{"formula": "KCrSe2", "sg": "R-3m", "xc": "r2SCAN+rVV10 fit to orders", "magnon band width W_mag (fit to spin configurations) [meV]": 75, "θCW (fit to energies of magnetic configurations) [K]": 288, "mean-field Curie temperature from energy mapping [K]": 288}
{"formula": "Ac2NiMnO6", "sg": "R-3", "xc": "r2SCAN+U fit to orders", "magnon band width W_mag (fit to spin configurations) [meV]": 239, "θCW (fit to energies of magnetic configurations) [K]": 461, "mean-field Curie temperature from energy mapping [K]": 497, "spin stiffness D (fit to magnetic orderings) [meV Å²]": 191}